| Formula | Symmetry | Theory | Density ρ [g/cm³] | Signed distance to the hull of all other phases (positive above) [meV/atom] | Cohesive energy of the solid [eV per atom] | Density of states at the Fermi energy [per eV per atom] |
|---|---|---|---|---|---|---|
| PuNiAl | P-62m | r²SCAN | 10.27 | 13 | 4.30 | 0.79 |